ZnGeHfSnO6 (R3) by MACE-MPA-0 (machine-learned potential) (remark: doubtful: the cell and its end members may not have kept one structure) -> enthalpy of mixing ΔH_mix from the R3 end members ZnGeSn2O6 and ZnGeHf2O6 5.119 meV per atom